Computed values

With r2SCAN+rVV10, we obtain for ZnGa2Te4 (I-42m) (at 300 K) a 3rd-order/2nd-order force ratio in percent for thermal displacements with classical statistics of 19, a 100 × τ_4ph⁻¹/τ_total⁻¹ for heat-carrying modes of 8 and a percentage contribution of tunneling to thermal conductivity of 1. With r2SCAN+U, we obtain for FePtSbO₆ (P3̄1c) (at 300 kelvin) a 3rd-order/2nd-order force ratio in percent for thermal displacements with classical statistics of 12, a 100 × τ_4ph⁻¹/τ_total⁻¹ for heat-carrying modes of 4 and a percentage contribution of tunneling to thermal conductivity of 3. Calculations on Cu₂NiO₄ (C2/c) (at 600 kelvin) with r2SCAN+U yield a 3rd-order/2nd-order force ratio in percent for thermal displacements with classical statistics of 22, a 100 × τ_4ph⁻¹/τ_total⁻¹ for heat-carrying modes of 17 and a percentage contribution of tunneling to thermal conductivity of 16. With DFT (r2SCAN), we obtain for kyanite-type Al₂GeO₅ (at 600 kelvin) a 3rd-order/2nd-order force ratio in percent for thermal displacements with classical statistics of 17, a 100 × τ_4ph⁻¹/τ_total⁻¹ for heat-carrying modes of 4 and a percentage contribution of tunneling to thermal conductivity of 11. Calculations on rutile GeO₂ (at 600 kelvin) with DFT (r2SCAN) yield a 3rd-order/2nd-order force ratio in percent for thermal displacements with classical statistics of 15, a 100 × τ_4ph⁻¹/τ_total⁻¹ for heat-carrying modes of 5 and a percentage contribution of tunneling to thermal conductivity of 2. With r2SCAN+U, we obtain for SrV3O7 (Pnma) (at 600 K) a 3rd-order/2nd-order force ratio in percent for thermal displacements with classical statistics of 23, a 100 × τ_4ph⁻¹/τ_total⁻¹ for heat-carrying modes of 19 and a percentage contribution of tunneling to thermal conductivity of 30. Calculations on Ho₂CdS₄ spinel (at 300 kelvin) with r2SCAN+rVV10 yield a 3rd-order/2nd-order force ratio in percent for thermal displacements with classical statistics of 20, a 100 × τ_4ph⁻¹/τ_total⁻¹ for heat-carrying modes of 11 and a percentage contribution of tunneling to thermal conductivity of 3. With DFT (r2SCAN), we obtain for half-Heusler TaRhSn (at 600 kelvin) a 3rd-order/2nd-order force ratio in percent for thermal displacements with classical statistics of 17, a 100 × τ_4ph⁻¹/τ_total⁻¹ for heat-carrying modes of 6 and a percentage contribution of tunneling to thermal conductivity of 1. With DFT (r2SCAN), we obtain for YbAlO₃ perovskite (at 300 kelvin) a 3rd-order/2nd-order force ratio in percent for thermal displacements with classical statistics of 12, a 100 × τ_4ph⁻¹/τ_total⁻¹ for heat-carrying modes of 5 and a percentage contribution of tunneling to thermal conductivity of 5. With DFT (r2SCAN), we obtain for YScSe₃ (Pnma) (at 300 kelvin) a 3rd-order/2nd-order force ratio in percent for thermal displacements with classical statistics of 18, a 100 × τ_4ph⁻¹/τ_total⁻¹ for heat-carrying modes of 17 and a percentage contribution of tunneling to thermal conductivity of 17. Calculations on GeVO₄ (Cmmm) (at 300 kelvin) with r2SCAN+U yield a 3rd-order/2nd-order force ratio in percent for thermal displacements with classical statistics of 12, a 100 × τ_4ph⁻¹/τ_total⁻¹ for heat-carrying modes of 4 and a percentage contribution of tunneling to thermal conductivity of 1. With r2SCAN+rVV10, we obtain for AgZn2AlTe4 (I-42m) (at 300 K) a 3rd-order/2nd-order force ratio in percent for thermal displacements with classical statistics of 22, a 100 × τ_4ph⁻¹/τ_total⁻¹ for heat-carrying modes of 22 and a percentage contribution of tunneling to thermal conductivity of 2.